Computed values

| crystal | symmetry | functional | remark | net magnetic moment μ [μB per atom] |
|---|---|---|---|---|
| tetragonal ordered Hg₀.₂Zn₀.₈Se | I-4 | r2SCAN+rVV10 | - | 0.00 |
| TiGe2 | Cmcm | DFT (r2SCAN) | - | 0.00 |
| orthorhombic HgV₂O₆ | Pbcn | r2SCAN+rVV10 | - | 0.00 |
| tetragonal Ta₆NbW₃ | P4/mmm | DFT (r2SCAN) | - | 0.00 |
| cubic VNi₇Si₁₆ | Fm-3m | DFT (r2SCAN) | - | 0.00 |
| tetragonal Ba₁₆Zr₇VO₃₂ | P4/mmm | r2SCAN0 | the magnetic order is undecided | 0.02 |
| cubic Ge₃₂NSe₃₁ | Pm-3m | DFT (r2SCAN) | - | 0.00 |
| monoclinic NiZr₂Te₄ | Cm | r2SCAN+rVV10 | - | 0.00 |
| rhombohedral CrAl₁₅Sb₁₂As₄ | R3m | HSEsol | - | 0.00 |
| HfZr23N12 | Pmm2 | DFT (r2SCAN) | - | 0.00 |
| CuZnAuSnSe4 | I-4 | r2SCAN+rVV10 | - | 0.00 |
| Gd4N2Se3 | C2/m | DFT (r2SCAN) | - | 0.00 |
| hexagonal HoRhSn | P-62m | DFT (r2SCAN) | 4f moments left out | 0.00 |
| cubic Ni₃Ga₄Al₃ | Im-3m | DFT (r2SCAN) | - | 0.00 |
| monoclinic Mo₇TeBr₁₆Cl₈ | Cm | r2SCAN+U+rVV10 | the magnetic order is undecided | 0.06 |
| triclinic SrMg₈Zn₃Te₁₂ | P1 | r2SCAN+rVV10 | - | 0.00 |